crystal  symmetry  theory  result
tetragonal Ag2GaBSe4  I-4  DFT-HSE06  computed lowest direct bandgap 1.94 eV; computed energy gap including spin-orbit interaction 1.88 eV; ρ_calc 5.76 g/cm3; decomposition energy (negative if stable) 25 meV/atom
orthorhombic bismuth molybdenum oxide Bi2MoO6  Cmce  DFT-HSE06  computed lowest direct bandgap 1.19 eV
tetragonal CaCe(AsO4)2  I-4m2  DFT-HSE06  computed lowest direct bandgap 3.38 eV; computed energy gap including spin-orbit interaction 3.20 eV
tetragonal calcium copper oxide CaCu2O2  I4_1/amd  PBE0  computed lowest direct bandgap 3.48 eV; ρ_calc 4.98 g/cm3; decomposition energy (negative if stable) 44 meV/atom